{"compound": "Pd7Cu", "space_group": "Fm-3m", "method": "BEEF-vdW", "density of states within about 0.2 eV of the Fermi level [states/eV per atom]": 1.716, "shear modulus (Hill average) [GPa]": 41.25, "Young's modulus (Hill average) [GPa]": 112.8, "elastic constant C11 [GPa]": 172.0, "elastic constant C12 [GPa]": 126.7, "elastic constant C44 [GPa]": 61.61}